DFT results

one-shot HSE06 on r2SCAN+rVV10 orbitals and geometries predicts that a freestanding MgO thin film with (100) surfaces and 7 cation layers derived from the Fm-3m rocksalt structure (3×3 cell, bare, doped with 1 Zn for Mg per 79 Å² cell, dopants in the outermost cation layer) (remark: not checked against measurements) has a solution energy (taking up wurtzite ZnO and giving off rock-salt MgO) of 0.021 eV per Zn.
one-shot HSE06 on r2SCAN+rVV10 orbitals and geometries gives a free-standing (101) film of 6 cation layers cut from anatase (I41/amd) TiO2 (2×1 cell, bare, doped with 1 Zn for Ti and 1 O vacancy per 39 Å² cell, dopants in the outermost cation layer) (remark: not checked against measurements) a solution energy (taking up wurtzite ZnO and giving off rutile TiO2) of 0.755 eV per Zn.